Simulation summary

Crystal, Symmetry, Case, Functional, Result, experimental value
HfRh2Ga, "I4/mmm, tetragonal", -, r²SCAN, density 12.30 g/cm³; mean distance to the nearest neighbour 2.712 Å; mean distance from Ga to its 8 nearest neighbours 2.712 Å, -
Ag2GaAlSe4, I-42m, -, r²SCAN, density 5.279 g/cm³; mean distance to the nearest neighbour 2.475 Å; lattice constant a 5.579 Å; lattice constant c 12.70 Å; mean distance from the Ag site to its 4 nearest neighbours 2.645 Å, -
RuNiGe2, "Fm-3m, cubic", -, GGA-PBEsol, density 9.566 g/cm³; mean distance to the nearest neighbour 2.581 Å; lattice constant a 5.961 Å; mean distance from the Ge site to its 8 nearest neighbours 2.581 Å, -
ordered In0.875Al0.125P, "F-43m, cubic", -, r²SCAN, density 4.470 g/cm³; mean distance to the nearest neighbour 2.500 Å; lattice constant a 11.70 Å; mean distance from the P site to its 4 nearest neighbours 2.535 Å, -
In4PAs2Sb, P-42m, -, r²SCAN, density 5.383 g/cm³; mean distance to the nearest neighbour 2.637 Å; lattice constant a 6.174 Å; lattice constant c 6.165 Å; mean distance from the In site to its 4 nearest neighbours 2.674 Å, -
Ga3InN3As, P3m1, -, r²SCAN, density 6.055 g/cm³; mean distance to the nearest neighbour 2.037 Å; lattice constant a 3.142 Å; lattice constant c 14.14 Å; mean distance from the In site to its first shell of neighbours 2.211 Å, -
Sr3Ga2As4, "C2/m, monoclinic", -, GGA-PBEsol, density 5.043 g/cm³; mean distance to the nearest neighbour 2.651 Å; lattice constant a 13.89 Å; lattice constant b 4.181 Å; lattice constant c 9.659 Å; β of the conventional cell 124.5 °, "Sr3Ga2As4 (C2/c): density 4.847 g/cm³ (single crystal, 200 K, calculated from X-ray cell)"
ScInN2, P2/m, -, r²SCAN, density 6.490 g/cm³; mean distance to the nearest neighbour 2.267 Å; lattice constant a 5.577 Å; lattice constant b 3.250 Å; lattice constant c 7.955 Å; β of the conventional cell 90.65 °, -
AgBPbO4, "I-4, tetragonal", -, r²SCAN, density 6.633 g/cm³; mean distance to the nearest neighbour 1.682 Å; lattice constant a 5.270 Å; lattice constant c 7.030 Å; mean distance from the Pb site to its 4 nearest neighbours 2.105 Å, -
Ta2NbC3, "Immm, orthorhombic", -, r²SCAN, density 12.18 g/cm³; mean distance to the nearest neighbour 2.226 Å; lattice constant a 3.158 Å; lattice constant b 4.470 Å; lattice constant c 9.484 Å; mean distance from the Nb site to its 6 nearest neighbours 2.248 Å, -
Ti2Sn, "I4/mmm, tetragonal", -, GGA-PBEsol, density 6.680 g/cm³; mean distance to the nearest neighbour 2.841 Å; lattice constant a 3.443 Å; lattice constant c 8.991 Å; mean distance from the Ti site to its 14 nearest neighbours 3.043 Å, -
Mg3Au3Ge, "R-3m, rhombohedral", -, r²SCAN, density 9.040 g/cm³; mean distance to the nearest neighbour 2.786 Å; lattice constant a 9.074 Å; lattice constant c 5.691 Å; mean distance from the Au site to its 12 nearest neighbours 2.945 Å, -
rock-salt calcium telluride, "Fm-3m, cubic", (110) in-plane biaxial strain of +3%, r²SCAN, density 4.098 g/cm³; mean distance to the nearest neighbour 3.215 Å; shortest distance from Te to its first shell of neighbours 3.215 Å; longest distance from Te to its first shell of neighbours 3.291 Å; strain normal to the (110) plane -1.783 %, "unstrained CaTe (B1, Fm-3m): density 4.33 g/cm³"
Ti3InGa2, "P4/mmm, tetragonal", -, r²SCAN, density 6.629 g/cm³; mean distance to the nearest neighbour 2.783 Å; lattice constant a 2.878 Å; lattice constant c 12.04 Å; mean distance from the Ga site to its 12 nearest neighbours 2.808 Å, -
cesium hexafluorozirconate, "P-3m1, trigonal", -, r²SCAN, density 4.429 g/cm³; mean distance to the nearest neighbour 2.259 Å; lattice constant a 6.400 Å; lattice constant c 4.979 Å; mean distance from the Zr site to its 6 nearest neighbours 2.019 Å, "a = 6.41, c = 5.01 Å (K2GeF6 type)"
VGeW, "I4mm, tetragonal", -, r²SCAN, density 11.77 g/cm³; mean distance to the nearest neighbour 2.659 Å; lattice constant a 3.241 Å; lattice constant c 8.254 Å; mean distance from the Ge site to its 8 nearest neighbours 2.685 Å, -